First-principles data

crystal & system & functional & remark & result \\
\hline
solid Fe(C8H7F3NOS)2(OtBu) (C8H7F3NOS has SMILES Cc1nc(C=C([O-])C(F)(F)F)sc1C) & molecular crystal, space group P-1, 2 formula units per primitive cell & rev-vdW-DF2 & this method missed its lab check on differences between like compounds; this functional's sublimation energies depend on the pseudopotentials & energy of sublimation in the static-lattice approximation 182.4 kJ mol⁻¹; sublimation enthalpy at 298 K, estimated as the static lattice energy magnitude minus 2RT 177.4 kJ mol⁻¹; energy required to separate the crystal into isolated molecules frozen at their crystal geometry 193.8 kJ mol⁻¹; ΔE$_{intra}$ (crystal conformation → relaxed gas-phase conformation) -11.4 kJ mol⁻¹ \\
sapphire (aluminum oxide) & Cl$_{\mathrm{O}}$-O$_{\mathrm{i}}$ complex, charge +1, atom: Al with 5 O at 1.76 to 2.04 Å and 1 Cl at 2.30 Å, 2.3 Å from the defect & HSE06 ΔSCF on r2SCAN geometries & such values missed their lab check, which had only other elements & Al 2p binding energy shift with respect to the pristine bulk 0.77 eV \\
SiO adsorbed on Rh(111) & - & rev-vdW-DF2 & - & ΔZPE_ads 0.05 eV; net charge of the adsorbed species by Bader analysis 0.45 e; ΔΦ upon adsorption (1 adsorbate per 1.01 nm²) 1.08 eV; highest harmonic vibrational frequency of the adsorbate 1142 cm⁻¹ \\
the gas-phase dissociative ionization e⁻ + GeMe(NH2)2 → GeMe(NH2) + NH2⁺ + 2 e⁻ & - & PBE0-D3(BJ)//ωB97X-D3(BJ) & not checked against measurements & 0 K thermochemical threshold energy 13.02 eV \\
tetragonal P4mm PbTiO$_{3}$(001) ferroelectric capacitor with Ag(001) electrodes under short-circuit boundary conditions & 17 cation planes thick, ending in PbO, fcc Ag strained to fit the film, abrupt single-domain model & LDA on r2SCAN+rVV10 geometries & the same calculation in HSE06 missed its lab check; the electrode is strained by up to 5.0%; sensitive to the k-mesh; a band edge is near the Fermi level in r2SCAN+rVV10, so carriers may spill into the film & electron barrier height for polarization directed away from the interface 1.30 eV; E$_{C}$ − E$_{F}$ at the interface that the polarisation points towards -0.03 eV; φ$_{Bp}$ at the interface where P points from the electrode into the film 0.26 eV; hole injection barrier at the electrode to which the polarization points 1.59 eV \\
hydroxylated m-HfO$_{2}$($\bar{1}$11), OH_t = 2.3 nm⁻² and OH_br = 2.3 nm⁻² (t = terminal, br = bridging) & reaction O-H* + Hf(NEt2)4 → O-Hf(NEt2)3* + HNEt2 (first ligand exchange), 1.31 nm² cell & ωB97M-V//r2SCAN+rVV10 & r2SCAN+rVV10 missed its lab check on barriers; crowded by its periodic images; includes a rearrangement after desorption & ΔE‡_overall, largest rise from any state to a subsequent one, desorption step included 0.06 eV \\
peroxide O-O bond arising from self-trapping of holes (net charge +2) in amorphous In-Ga-Zn-O with [In]:[Ga]:[Zn] = 2:3:1 & on atoms within a few Å of an O site at the top of the valence band, originally bonded to Ga at 1.90 Å, Zn at 1.96 Å, In at 2.09 Å & HSE & a learned potential made the glass; not checked against measurements, and a related check on crystals missed; one site in one model & E$_{CBM}$ - E(2+/0) 1.83 eV; E(2+/0) - E$_{VBM}$ 1.00 eV \\
Sn silicate Si-O scission by F⁻(aq) (cluster model Si(OH)$_{3}$-OSn(OH)$_{3}$) & 3 further explicit waters, etchant at 1 mol/L, associative path & r2SCAN-D4/SMD//B3LYP-D4 & this method missed its lab check; the change with temperature is unreliable; the metal has fewer neighbors than in many solids, so may react far more easily than its film; the metal may hold too few waters; forms with a further bridge, which can be much lower, were left out & log10 of the Eyring rate constant per bond (s⁻¹) at 80 °C and 1 M etchant 4.8 \\
P42/nmc tetragonal HfO$_{2}$, Ni on 9.38% of cation sites, compensating O vacancies on 4.69% of O sites & stress-free, one quasi-random Hf29Ni3O61 cell & r²SCAN & the same calculation in r2SCAN+rVV10 missed its lab check; the tetragonal cell is distorted, and is tetragonal only on average & one third of the trace of the static dielectric tensor at fixed strain 22.4; lowest principal static κ at fixed strain 21.2; middle eigenvalue of the static dielectric tensor at fixed strain 22.9; maximum principal value of the clamped static dielectric tensor (constant strain) 23.3 \\
a-InZnO (In:Zn = 1:3) & Zn atom (bonded to 4 O; 3.38 Å from the defect) at an O vacancy (charge +2; the missing O was bonded to 2 In and 2 Zn; nearest metals Zn at 1.8 Å, Zn at 2.4 Å, In at 2.6 Å, Zn at 2.6 Å and In at 2.7 Å) & HSE06 on r2SCAN geometries & such values missed their lab check; a learned potential made the glass & C_Q (e²qQ/h) of ⁶⁷Zn 20.5 MHz \\
Li–As pair (neutral atoms, isolated) & lowest electronic state found, relative to the separate atoms & scalar-relativistic ωB97M-V & not checked against measurements & pair potential V(r) at r = 0.1 Å 6988.2 eV; pair potential V(r) at r = 0.125 Å 4862.2 eV; pair potential V(r) at r = 0.15 Å 3528.9 eV; pair potential V(r) at r = 0.2 Å 2009.3 eV; pair potential V(r) at r = 0.25 Å 1239.6 eV; pair potential V(r) at r = 0.3 Å 819.5 eV \\
gaseous GaCl3(C2H4) & name: trichloro(ethylene)gallium & binary-encounter-Bethe (BEB) theory on Hartree-Fock orbitals with an ωB97M-V threshold & not checked against measurements & total electron impact ionisation cross-section at 12 eV 0.0852 Å²; total electron impact ionisation cross-section at 15 eV 1.74 Å²; total electron impact ionisation cross-section at 20 eV 5.53 Å²; total electron impact ionisation cross-section at 30 eV 10.8 Å²; total electron impact ionisation cross-section at 50 eV 15.3 Å²; total electron impact ionisation cross-section at 70 eV 16.3 Å² \\
asymmetric 22.6° grain boundary (13 -11 3)/(7 13 -9) (Σ13) in fcc Cu & - & r²SCAN & not checked against measurements & excess energy of the grain boundary per unit area 0.79 J m-2 \\
bare TiN(100) & reaction [C5H7O2]* + Ru(dmbd)(CO)3 → [C5H7O2]Ru(dmbd)(CO)2* + CO (Ru(dmbd)(CO)3 = tricarbonyl(2,3-dimethylbutadiene)ruthenium) at a full inhibitor layer of acetylacetone (enol) (bound by Hacac → C5H7O2* + ½ H2; 3.4 per nm²), 1.78 nm² cell, gas at 10 Pa & transition-state theory on r2SCAN+rVV10 & not checked against measurements; from a constrained structure, not a true saddle; its electronic state is in doubt; the final products' energy is unknown; with estimated vibrations & log10 of the net rate per site in s⁻¹ at 150 °C, for this reaction in the absence of competing ones -61.3; log10 of the net rate per site in s⁻¹ at 250 °C, for this reaction in the absence of competing ones -50.2; log10 of the net rate per site in s⁻¹ at 350 °C, for this reaction in the absence of competing ones -42.7 \\
clean Co(0001) & ordered monolayer of the alkyne C14H26 (R-C≡CH → RCC* + ½ H2, R = dodecyl), 5.44 molecules per nm², 2 per cell & r2SCAN+rVV10 on rev-vdW-DF2 geometries & not checked against measurements & per-molecule reaction energy ΔE$_{r}$ (from the uncoated surface and gaseous reactant, ΔE$_{r}$ < 0 favorable) -2.84 eV; work function of the bare surface 5.12 eV \\
amorphous InGaZnO4 of low density (5.53 g/cm³) & O atom (bonded to 2 In and 2 Zn at 1.97 to 2.41 Å), defect-free, quenched sample 7 & r²SCAN & such values missed their lab check; a learned potential made the glass & oxygen-17 quadrupolar coupling C_Q -1.45 MHz; asymmetry parameter of the nuclear quadrupole interaction 0.78 \\